Calculated properties

formula & symmetry & system & method & remark & result \\
\hline
SiH3SiH2SiH2 adsorbed on Ni/Si-terminated NiSi(111) precovered with 2.6 Si per nm² & - & 1.16 nm² cell & rev-vdW-DF2 & - & minimum Si-Si bond length between adsorbate and surface 2.35 angstrom; maximum Si-H bond length within the adsorbate 1.50 angstrom; maximum Si–Si bond distance in the adsorbate 2.36 angstrom \\
β-Si$_{3}$N$_{4}$(0001) with surface group densities of 6.0 nm⁻² for OH and 6.0 nm⁻² for NH & - & etch step (*N)2(*NH)SiF + HF(g) + NH3(g) → (*N)(*NH)SiF2 + *NH + NH3(g) (HF breaking the Si-N back bond (to *N), with NH3 as the proton's relay), cell area 1.50 nm² & HSE06-D3(BJ)//r²SCAN+rVV10 with a ωB97M-V cluster correction & not checked against measurements; a better way to the gas may need less; the surface is metastable, as it has a lower form & E$_{des}$ of the gaseous product 0.39 eV \\
clean (110) surface of tungsten & - & reaction Ru(PhEt)(Et-chd) → C16H21Ru* + H* (by C-H scission; Ru(PhEt)(Et-chd) = (1-ethyl-1,4-cyclohexadiene)(ethylbenzene)ruthenium), surface cell area 1.13 nm² & optB88-vdW//r²SCAN+rVV10 & not checked against measurements & E(adsorbed products) − E(separated reactants) -5.02 eV \\
transition state of the gas-phase oxidative addition Ir(acac)(CO) + CH4 → IrH(acac)(CH3)(CO) & - & singlet path, step 2 of 2; acac: acetylacetonate & ωB97X-D3(BJ) & - & length of the C–H bond that is cleaved in the reaction 1.40 angstrom; MBO of the C–H bond that breaks in the reaction 0.40; Ir–C separation for the bond created by the reaction 2.18 angstrom; Mayer bond index of the Ir-C bond that the reaction creates 0.65; Ir–H separation for the bond created by the reaction 1.60 angstrom; Mayer bond index of the Ir-H bond that the reaction creates 0.62 \\
gas-phase dissociation EtPO3H2 → CH2P(O)(OH)2 + CH3 & - & parent molecule: ethylphosphonic acid & PBE0-D3(BJ)//ωB97X-D3(BJ) & not checked against measurements & bond cleavage energy at 0 K 3.78 eV \\
alpha-quartz silicon dioxide & - & yttrium dopant on a silicon site (Y$_\text{Si}$), total magnetic moment 2 μB for q = +1 and 1 μB for q = 0 & r²SCAN & it has rearranged away from the named sites; the same atoms are lower as another defect; from an extrapolated curve; such values missed their lab check & lattice relaxation energy in charge state +1, starting from the relaxed structure of charge state 0 0.80 eV; HR factor, q = +1, starting at the q = 0 geometry 37 \\
gaseous Mo(C2H4)(CO)5 & - & - & ωB97M-V//PBE0-D3(BJ) & - & ground-state multiplicity 1 \\
cubic yttrium(III) oxide & - & nitrogen-vacancy pair (N$_\text{O}$–V$_\text{O}$), q = -1 & r²SCAN & leaves out electrons in basins with no nucleus & Y Bader charge (mean of 2 atoms, 1.8 Å from defect centre) 2.01 e; Bader charge of one O atom 2.8 Å from the defect center -1.48 e; O Bader charge (mean of 2 atoms, 2.9 Å from defect centre) -1.48 e; Bader charge of one Y atom 3.0 Å from the defect center 1.86 e; Bader charge of one Y atom 3.1 Å from the defect center 2.15 e; Bader charge of one O atom 3.2 Å from the defect center -1.46 e \\
BaAu2 & P6/mmm & r2SCAN structure & HSE06 + Boltzmann transport with a constant relaxation time & the same calculation in r2SCAN missed its lab check on Hall coefficients for a constant mean free path & 295 K ordinary Hall coeff. (low field, B along a, − for electrons, + for holes) -4.88 ×10⁻¹⁰ m³/C; low-field ordinary Hall coefficient R$_{H}$ at 295 K for B ∥ c -1.74 ×10⁻¹⁰ m³/C; ordinary ⟨R$_{H}$⟩ (295 K, B → 0, orientation average) -3.84 ×10⁻¹⁰ m³/C \\
gas-phase reaction Sn(acac)2 → Sn(acac) + acac & - & acac: acetylacetonato & a collision-limit estimate on PBE0-D3(BJ) & not checked against measurements & log10 of an upper bound on the high-pressure rate constant in s⁻¹ at 200 °C -16.3; log10 of an upper bound on the high-pressure rate constant in s⁻¹ at 300 °C -9.8; log10 of an upper bound on the high-pressure rate constant in s⁻¹ at 400 °C -5.3 \\
Ta(NtBu)(NEt2)3 adsorbed on TiN(111), with a full layer of NH in the places of the next N & - & adsorbed without dissociation, 0.68/nm² & r²SCAN+rVV10 & an idealized termination & sum of the net atomic Bader charges over the adsorbate -0.01 e; adsorption-induced work function change -0.08 eV \\
reaction cyclo[C(CH3)CH2CH2CHCH]* → MeCpH* + H* on Al/Sc-terminated Al3Sc(111) & - & MeCpH: 1-methylcyclopentadiene & r²SCAN+rVV10//rev-vdW-DF2 & the same calculation in rev-vdW-DF2 missed its lab check & forward activation barrier from the adsorbed reactant 0.79 eV \\
adsorbed PCl$_{3}$ on a bare α-Al$_{2}$O$_{3}$ (0001) surface & - & coverage 0.73 per nm², reacted: split into P (on O) and 3 × Cl (on Al), 3 P-Cl bonds opened & ωB97M-V//r²SCAN+rVV10 & not checked against measurements; other products may be lower & adsorption energy of the reacted state relative to the gas-phase molecule (negative if exothermic) -4.96 eV \\
amorphous In-Ga oxide (In:Ga = 1:5) & - & Ga atom (bonded to 4 O at 1.81 to 1.90 Å), defect-free, quenched sample 2 & r²SCAN with semicore states & such values missed their lab check; a learned potential made the glass & gallium-71 quadrupolar coupling C_Q 11.6 MHz \\
the gas-phase reaction PdCp(allyl) + H2 → PdCpH + propene & - & - & ωB97M-V//PBE0-D3(BJ) & not checked against measurements; oxidative addition wasn't searched & one-step enthalpic barrier at 298 K, measured from the isolated reactants 133.4 kJ mol⁻¹; single-step Gibbs energy of the transition state relative to separated reactants at 298 K and 1 bar 165 kJ mol⁻¹; single-step Gibbs energy of the transition state relative to separated reactants at 500 K and 1 bar 188 kJ mol⁻¹; single-step Gibbs energy of the transition state relative to separated reactants at 700 K and 1 bar 211 kJ mol⁻¹ \\
gaseous La(iPrCp)3⁺ & - & doublet, rearranged, cation of: tris(isopropylcyclopentadienyl)lanthanum & ωB97X-D3(BJ) & - & zero-point energy 13.829 eV \\